Calculated properties

- a-SiO$_2$ (4.1 OH/nm²), tricarbonyl(trimethylenemethane)ruthenium adsorbed on a full inhibitor layer of butanoic acid (bound by nPrCOOH + OH* → C4H7O2* + H2O; 3.4 per nm²), less one molecule per cell,, cell footprint 1.45 nm²: transition-state theory on HSE06-D3(BJ)//r2SCAN+rVV10 (remark: not checked against measurements; one patch of a glass that a learned potential made; the slab has a lower form; with estimated vibrations) Arrhenius activation energy of molecular desorption (250 °C) 0.51 eV, log10 of the rate constant of molecular desorption in s⁻¹ (150 °C) 11.5, log10 of the rate constant of molecular desorption in s⁻¹ (250 °C) 12.7
- bare Cu(100), HfCl4 adsorbed, 1.01 nm² cell: transition-state theory on rev-vdW-DF2//r2SCAN+rVV10 (remark: this method missed its lab check on desorption) Arrhenius activation energy of molecular desorption (250 °C) 0.98 eV, log10 of the rate constant of molecular desorption in s⁻¹ (150 °C) 5.3, log10 of the rate constant of molecular desorption in s⁻¹ (250 °C) 7.6, log10 of the rate constant of molecular desorption in s⁻¹ (350 °C) 9.1, log10 of the rate constant of molecular desorption in s⁻¹ (450 °C) 10.1
- clean TiN(100), MoCl5 adsorbed on a full inhibitor layer of acetylacetone (enol) (bound by Hacac → C5H7O2* + ½ H2; 3.4 per nm²), cell footprint 1.78 nm²: transition-state theory on optB88-vdW//r2SCAN+rVV10 (remark: not checked against measurements; each molecule is taken to wait as the bound ion; the adsorbed precursor is ionized, so this holds only at about one per cell; with estimated vibrations) Arrhenius activation energy of molecular desorption (400 °C) 2.00 eV, log10 of the rate constant of molecular desorption in s⁻¹ (250 °C) -2.4, log10 of the rate constant of molecular desorption in s⁻¹ (400 °C) 1.9, log10 of the rate constant of molecular desorption in s⁻¹ (550 °C) 4.6
- a-HfO$_2$ (6.7 OH/nm²), HfCl4 adsorbed on a full inhibitor layer of butylamine (bound by BuNH2 + OH* → C4H10N* + H2O; 4.2 per nm²), less one molecule per cell,, cell footprint 1.19 nm²: transition-state theory on optB88-vdW//r2SCAN+rVV10 (remark: not checked against measurements; one patch of a glass that a learned potential made; with estimated vibrations) Arrhenius activation energy of molecular desorption (250 °C) 1.91 eV, log10 of the rate constant of molecular desorption in s⁻¹ (150 °C) -5.6, log10 of the rate constant of molecular desorption in s⁻¹ (250 °C) -1.2, log10 of the rate constant of molecular desorption in s⁻¹ (350 °C) 1.7
- amorphous Ta2O5 with 4.7 OH per nm², H2 adsorbed on a full inhibitor layer of acetylacetone (enol) (bound by Hacac + OH* → C5H7O2* + H2O; 3.1 per nm²), 1.27 nm² cell: transition-state theory on ωB97M-V//r2SCAN+rVV10 (remark: r2SCAN+rVV10 missed its lab check on layers' densities and losses; one patch of a glass that a learned potential made; the slab has a lower form) Arrhenius activation energy of molecular desorption (250 °C) 0.02 eV, log10 of the rate constant of molecular desorption in s⁻¹ (150 °C) 12.2, log10 of the rate constant of molecular desorption in s⁻¹ (250 °C) 12.3, log10 of the rate constant of molecular desorption in s⁻¹ (350 °C) 12.3, log10 of the rate constant of molecular desorption in s⁻¹ (450 °C) 12.3
- clean Ru(0001) surface, RuO4 adsorbed on a full inhibitor layer of 1,2,4-triazole (bound by triazole → C2H3N3*; 3.8 per nm²), less one molecule per cell,, cell footprint 1.57 nm²: transition-state theory on rev-vdW-DF2//r2SCAN+rVV10 (remark: not checked against measurements; with estimated vibrations) Arrhenius activation energy of molecular desorption (250 °C) 3.42 eV, log10 of the rate constant of molecular desorption in s⁻¹ (150 °C) -23.0, log10 of the rate constant of molecular desorption in s⁻¹ (250 °C) -15.2, log10 of the rate constant of molecular desorption in s⁻¹ (350 °C) -9.9
- a-Al$_2$O$_3$ (7.2 OH/nm²), WF6 adsorbed on a full inhibitor layer of bis(dimethylamino)dimethylsilane (bound by SiMe2(NMe2)2 + H* → SiC4H12N* + C2H7N; 1.8 per nm²), less one molecule per cell,, cell footprint 1.11 nm²: transition-state theory on optB88-vdW//r2SCAN+rVV10 (remark: not checked against measurements; one patch of a glass that a learned potential made; the slab has a lower form; with estimated vibrations) Arrhenius activation energy of molecular desorption (400 °C) 0.86 eV, log10 of the rate constant of molecular desorption in s⁻¹ (250 °C) 9.4, log10 of the rate constant of molecular desorption in s⁻¹ (400 °C) 11.2, log10 of the rate constant of molecular desorption in s⁻¹ (550 °C) 12.4
- F/NH-terminated amorphous Si$_3$N$_4$ (4.3 F nm⁻², 4.3 NH nm⁻²), aniline adsorbed, cell footprint 1.16 nm²: transition-state theory on optB88-vdW//r2SCAN+rVV10 (remark: not checked against measurements; one patch of a glass that a learned potential made; the slab has a lower form) Arrhenius activation energy of molecular desorption (250 °C) 0.85 eV, log10 of the rate constant of molecular desorption in s⁻¹ (150 °C) 8.2, log10 of the rate constant of molecular desorption in s⁻¹ (250 °C) 10.2, log10 of the rate constant of molecular desorption in s⁻¹ (350 °C) 11.5, log10 of the rate constant of molecular desorption in s⁻¹ (450 °C) 12.4